First-principles data

[DD-PBE0 on HSE06 geometries] AlN (aluminium nitride), Ca dopant on an Al site paired with a Zn dopant on an Al site, charge 0, spin 1, about C1 symmetry, nucleus: Al with 4 N at 1.86 to 1.90 Å, 1.9 Å from the atom with the most spin, the lower in isotropic coupling's size of 2 such (remark: the isotropic part lacks core polarization): ²⁷Al isotropic hyperfine coupling constant = -13.3 MHz, axial part b of the aluminum-27 hyperfine interaction (A∥ = A_iso + 2b) = 0.48 MHz